Calculated properties

the reaction MoBr4* → MoBr3* + Br* on Mo(110) precovered with 5.3 Br per nm², 1.12 nm² cell by r2SCAN+rVV10//rev-vdW-DF2 (remark: the same calculation in rev-vdW-DF2 missed its lab check on clean surfaces' barriers; the layer rearranges into a higher form than its reference, and a lower one may exist; the barrier may be too high, as the path starts above the reactants' lowest state; no saddle, and the path may rise further) => E_max(proposed path) − E(separately adsorbed products) 1.18 eV
the reaction O3* → O2* + O* on Ru(0001) precovered with 9.8 O per nm², 1.02 nm² cell by r2SCAN+rVV10//rev-vdW-DF2 (remark: the same calculation in rev-vdW-DF2 missed its lab check on clean surfaces' barriers; no saddle was found on the path) => E_max(proposed path) − E(separately adsorbed products) 2.31 eV, energy of the highest point on the proposed path relative to the gas-phase reactant -3.03 eV
H2(ads) → 2 H(ads) on acac-covered Ir(111) (3.1 ligands nm⁻²), 1.61 nm² cell, acac: acetylacetonate by rev-vdW-DF2 (remark: this method missed its lab check on clean surfaces' barriers; the layer rearranges into a lower form than its reference; the layer has a lower arrangement that the search missed; the search may have missed a lower arrangement of the layer; no saddle, as the path falls straight to the products; the top lies below the separated reactants or products) => E_max(proposed path) − E(separately adsorbed products) 0.54 eV
reaction Co(CH2CHCH2)* → Co* + CH2CHCH2* on Co/Si-terminated CoSi(100) precovered with 8.5 SiCl per nm², A = 1.17 nm² by r2SCAN+rVV10//rev-vdW-DF2 (remark: the same calculation in rev-vdW-DF2 missed its lab check on clean surfaces' barriers; the layer rearranges into a higher form than its reference, and a lower one may exist; the energy of spin polarization is rev-vdW-DF2's; the program warned about an electronic state; an adsorbed state may be short-lived; the search may have missed a lower arrangement of the layer; a lower path may have been missed; no saddle, and the path may rise further; the slab's lower magnetic state isn't used) => E_max(proposed path) − E(separately adsorbed products) 0.66 eV